## monoclinic HfO2 (space group P21/c, #14), vacancy–Ca complex (V_O–Ca_Hf), on the O site with 3 Hf neighbours at a mean 2.08 Å, net spin 0 μB at charge +2 and 1 μB at charge +1, in a metastable form at charge +1
HISS results
remark: one charge is never the lowest (negative U); the host also self-traps holes; such barriers missed their lab check, and real ones can be far lower
classical hole capture barrier at charge +1 from the configuration coordinate diagram: 2.30 eV
Marcus activation energy for hole capture by the defect in charge state +1: 2.10 eV

## GaN, N–Sc complex (N_i–Sc_Ga), net spin 1 μB at charge +2 and 2 μB at charge +1
HISS results
remark: the carrier changes its orbital on the way; from an extrapolated curve; such barriers missed their lab check, and real ones can be far lower
classical hole capture barrier at charge +1 from the configuration coordinate diagram: 0.10 eV

## cubic In2O3, vacancy–Mo complex (V_In–Mo_In), on the In site with 6 O neighbours at a mean 2.19 Å and the In site with 6 O neighbours at a mean 2.19 Å, net spin 0 μB at charge +2 and 1 μB at charge +1, in a metastable form at charge +1
DD-r2SCAN results
remark: one charge is never the lowest (negative U); such barriers missed their lab check, and real ones can be far lower
Eb,n (classical, CC diagram, q = +2 before capture): 0.00 eV
Marcus-theory energy barrier to electron capture, initial charge +2: 0.00 eV

## Si, N–Au complex (N_Si–Au_Si), net spin 1 μB at charge +1 and 2 μB at charge 0
HISS results
remark: the spin is unsure; from an extrapolated curve; such barriers missed their lab check, and real ones can be far lower
classical hole capture barrier at charge 0 from the configuration coordinate diagram: 0.03 eV

## wurtzite ZnO (space group P63mc), N on O's site next to interstitial H, net spin 1 μB at charge +1 and 0 μB at charge 0, in a metastable form at charge 0
r2SCAN meta-GGA results
remark: one charge would lose its carrier to a band; from an extrapolated curve; such barriers missed their lab check, and real ones can be far lower
Eb,n (classical, CC diagram, q = +1 before capture): 0.55 eV
Marcus-theory energy barrier to electron capture, initial charge +1: 0.95 eV
Marcus activation energy for hole capture by the defect in charge state 0: 0.10 eV

## beta-Si3N4 (space group P63/m), C on Si's site next to Hf on Si's site, net spin 1 μB at charge -1 and 0 μB at charge -2
DD-r2SCAN results
remark: it has rearranged away from the named sites; the carrier changes its orbital on the way; one vibration describes it poorly; from an extrapolated curve; such barriers missed their lab check, and real ones can be far lower
classical hole capture barrier at charge -2 from the configuration coordinate diagram: 0.52 eV

## tetragonal SrTiO3 (space group I4/mcm), Re on Ti's site, net spin 2 μB at charge +1 and 3 μB at charge 0
r2SCAN meta-GGA results
remark: the carrier changes its orbital on the way; depends on the cell's size; may include a distortion of the host itself; from an extrapolated curve; such barriers missed their lab check, and real ones can be far lower
classical hole capture barrier at charge 0 from the configuration coordinate diagram: 0.47 eV

## rutile O2Ti (space group P42/mnm, #136), Ti monovacancy, net spin 1 μB at charge -1 and 0 μB at charge -2, in a metastable form at charge -2
HISS results
remark: one charge is never the lowest (negative U); depends on the cell's size; such barriers missed their lab check, and real ones can be far lower
Eb,n (classical, CC diagram, q = -1 before capture): 0.01 eV
Marcus-theory energy barrier to electron capture, initial charge -1: 0.00 eV

## 4H-CSi, vacancy–Sc complex (V_Si–Sc_Si), on the hexagonal site of Si and the quasi-cubic site of Si, net spin 2 μB at charge -1 and 3 μB at charge -2, in a metastable form at charge -1
HSE06 hybrid DFT results
remark: the same atoms are lower as another defect; may be a broken-symmetry spin state; the spin is unsure; the pair isn't bound at some charges; such barriers missed their lab check, and real ones can be far lower
Eb,n (classical, CC diagram, q = -1 before capture): 1.64 eV
Marcus-theory energy barrier to electron capture, initial charge -1: 1.62 eV
classical hole capture barrier at charge -2 from the configuration coordinate diagram: 2.48 eV
Marcus activation energy for hole capture by the defect in charge state -2: 2.20 eV

## alpha-Al2O3 (space group R-3c), Hf on Al's site next to interstitial H, net spin 0 μB at charge 0 and 1 μB at charge -1
HSE06 hybrid DFT results
remark: such barriers missed their lab check, and real ones can be far lower
Eb,n (classical, CC diagram, q = 0 before capture): 0.06 eV
Marcus-theory energy barrier to electron capture, initial charge 0: 0.06 eV

## CuAu-I ordered InGaAs2 (space group P-4m2), Ag on Ga's site, net spin 1 μB at charge -1 and 0 μB at charge -2
DD-r2SCAN results
remark: such barriers missed their lab check, and real ones can be far lower
Eb,n (classical, CC diagram, q = -1 before capture): 0.00 eV
Marcus-theory energy barrier to electron capture, initial charge -1: 0.00 eV
Marcus activation energy for hole capture by the defect in charge state -2: 0.58 eV

## rhombohedral AlLaO3, Al-site Mg, net spin 3 μB at charge +2 and 2 μB at charge +1
HISS results
remark: such barriers missed their lab check, and real ones can be far lower
classical hole capture barrier at charge +1 from the configuration coordinate diagram: 0.12 eV

## zircon-type O4SiZr, Si monovacancy, net spin 1 μB at charge -1 and 0 μB at charge -2, in a metastable form at charge -2
DD-r2SCAN results
remark: one charge is never the lowest (negative U); one vibration describes it poorly; from an extrapolated curve; such barriers missed their lab check, and real ones can be far lower
classical hole capture barrier at charge -2 from the configuration coordinate diagram: 1.91 eV

## ordered Hf0.5Zr0.5O2 (space group Pc, #7), Hf-site La, net spin 1 μB at charge 0 and 0 μB at charge -1
DD-r2SCAN results
remark: the same atoms are lower as another defect; the host also self-traps holes; from an extrapolated curve; such barriers missed their lab check, and real ones can be far lower
classical hole capture barrier at charge -1 from the configuration coordinate diagram: 0.00 eV
Marcus activation energy for hole capture by the defect in charge state -1: 0.01 eV

## C (space group Fd-3m), Y on C's site, net spin 1 μB at charge +2 and 0 μB at charge +1
r2SCAN meta-GGA results
remark: may be a broken-symmetry spin state; the spin is unsure; one charge would lose its carrier to a band; such barriers missed their lab check, and real ones can be far lower
classical hole capture barrier at charge +1 from the configuration coordinate diagram: 0.21 eV
Marcus activation energy for hole capture by the defect in charge state +1: 0.21 eV

## α-quartz O2Si, Zr–Ga complex (Zr_Si–Ga_Si), net spin 1 μB at charge 0 and 0 μB at charge -1
DD-r2SCAN results
remark: the pair isn't bound at some charges; from an extrapolated curve; such barriers missed their lab check, and real ones can be far lower
classical hole capture barrier at charge -1 from the configuration coordinate diagram: 0.62 eV